DFT (LDA) run on LiNbO2 [P63/mmc], +2% biaxial strain in the (10-10) plane finished: lowest Γ-point phonon frequency excluding acoustic modes (imaginary reported as negative) = 61.86 cm^-1, direction-averaged optical dielectric constant = 8.508, isotropically averaged refractive index n(λ → ∞) = 2.917
DFT-HSE06 run on hexagonal tungsten arsenide WAs2 [P6_422, No. 181] finished: lowest Γ-point phonon frequency excluding acoustic modes (imaginary reported as negative) = -104.4 cm^-1
DFT (LDA) run on tetragonal intermetallic Ag2ScSn [P4/mmm, No. 123] finished: lowest Γ-point phonon frequency excluding acoustic modes (imaginary reported as negative) = 85.21 cm^-1
PET-OMat-S (machine-learned potential) run on orthorhombic zirconium silicide ZrSi2 [Cmcm, No. 63], at 6 gigapascals finished: lowest Γ-point phonon frequency excluding acoustic modes (imaginary reported as negative) = 162.3 cm^-1
MACE-MPA-0 (machine-learned potential) run on trigonal cadmium mercury zinc sulfide Cd4HgZnS6 [P3m1, No. 156], cell parameters taken from Cd4HgZnSe6 finished: lowest Γ-point phonon frequency excluding acoustic modes (imaginary reported as negative) = 23.93 cm^-1
DFT-HSE06 run on orthorhombic tin oxide SnO2 [Pbca, No. 61], ε_biax = +1% in the (001) plane finished: lowest Γ-point phonon frequency excluding acoustic modes (imaginary reported as negative) = 48.26 cm^-1
DFT-r2SCAN run on hexagonal ordered CaCuSi0.5Ge0.5 [P-6m2, No. 187] (remark: doubtful: it relaxed to a cell whose proportions differ from the given one's by over 8%) finished: lowest Γ-point phonon frequency excluding acoustic modes (imaginary reported as negative) = 79.44 cm^-1
DFT-PBEsol run on orthorhombic ordered Sn0.75Si0.25O2 [Immm, No. 71] finished: lowest Γ-point phonon frequency excluding acoustic modes (imaginary reported as negative) = 98.48 cm^-1, direction-averaged optical dielectric constant = 4.428, average lattice thermal conductivity at room temperature = 16.25 W m⁻¹ K⁻¹, isotopically pure lattice thermal conductivity κ_pure at room temperature, averaged over x, y and z = 16.70 W m⁻¹ K⁻¹, isotropically averaged refractive index n(λ → ∞) = 2.104
PBEsol+D3(BJ) run on tetragonal strontium aluminum sulfide SrAl2S4 [I422, No. 97], +1.6% (110) biaxial strain, out-of-plane dimension fixed finished: lowest Γ-point phonon frequency excluding acoustic modes (imaginary reported as negative) = 56.40 cm^-1
DFT-r2SCAN run on MgLa2SiO6 [I4/m], +1.2% biaxial strain in the (001) plane finished: lowest Γ-point phonon frequency excluding acoustic modes (imaginary reported as negative) = -69.12 cm^-1, direction-averaged optical dielectric constant = 4.367, isotropically averaged refractive index n(λ → ∞) = 2.090, refractive index difference ne − no = 0.024
PET-MAD-S 1.6 (machine-learned potential) run on monoclinic strontium palladium platinum hydride Sr2PdPtH8 [C2/m, No. 12] finished: lowest Γ-point phonon frequency excluding acoustic modes (imaginary reported as negative) = 63.23 cm^-1
DFT-r2SCAN run on Pd2InHf [P4/mmm], on the lattice of Pd2InAl finished: lowest Γ-point phonon frequency excluding acoustic modes (imaginary reported as negative) = 118.1 cm^-1
DFT-r2SCAN run on tetragonal ordered Sn0.125Ge0.875 [I-42m, No. 121] finished: lowest Γ-point phonon frequency excluding acoustic modes (imaginary reported as negative) = 73.25 cm^-1
HSEsol run on tetragonal intermetallic FePt2Ni [P4/mmm, No. 123], uniaxial [001] strain of -2.25%, laterally clamped finished: lowest Γ-point phonon frequency excluding acoustic modes (imaginary reported as negative) = 117.7 cm^-1
vdW-DF2 run on YAuSTe [R-3m] finished: lowest Γ-point phonon frequency excluding acoustic modes (imaginary reported as negative) = -33.97 cm^-1
DFT-PBEsol run on Na2LaTlI6 [R3], at 1 GPa finished: lowest Γ-point phonon frequency excluding acoustic modes (imaginary reported as negative) = 22.46 cm^-1, direction-averaged optical dielectric constant = 4.470, isotropically averaged refractive index n(λ → ∞) = 2.114, refractive index difference ne − no = 0.003
PBEsol+D3(BJ) run on tetragonal MgGeP2 [I-42d, No. 122], [100], [001] shear strain component = +2.25% finished: lowest Γ-point phonon frequency excluding acoustic modes (imaginary reported as negative) = 92.12 cm^-1
PET-OMAD-S (machine-learned potential) run on rhombohedral ordered In0.6Al0.4P0.8Sb0.2 [R3m, No. 160] finished: lowest Γ-point phonon frequency excluding acoustic modes (imaginary reported as negative) = 31.47 cm^-1
GFN1-xTB (tight binding) run on InGa2BP4 [R3m], +1% biaxial strain in the (0001) plane finished: lowest Γ-point phonon frequency excluding acoustic modes (imaginary reported as negative) = 44.84 cm^-1
DFT (LDA) run on B2 NiAl [Pm-3m], +3% shear strain between [110] and [001] finished: lowest Γ-point phonon frequency excluding acoustic modes (imaginary reported as negative) = 290.4 cm^-1
SevenNet-0 (machine-learned potential) run on tetragonal intermetallic Y3Ru2Ni [P4/mmm, No. 123], ε_biax = +2% in the (110) plane finished: lowest Γ-point phonon frequency excluding acoustic modes (imaginary reported as negative) = 54.39 cm^-1
BEEF-vdW run on trigonal CsLaTe2O8 [P-3m1, No. 164] finished: lowest Γ-point phonon frequency excluding acoustic modes (imaginary reported as negative) = -27.77 cm^-1
DFT-PBEsol run on rhombohedral RbIBr2 [R-3m, No. 166], cell parameters taken from CsIBr2 finished: lowest Γ-point phonon frequency excluding acoustic modes (imaginary reported as negative) = 27.55 cm^-1, direction-averaged optical dielectric constant = 3.751, isotropically averaged refractive index n(λ → ∞) = 1.937, refractive index difference ne − no = 0.619
r²SCAN+D3(BJ) run on triclinic TaS2IBr [P-1, No. 2] finished: lowest Γ-point phonon frequency excluding acoustic modes (imaginary reported as negative) = 63.57 cm^-1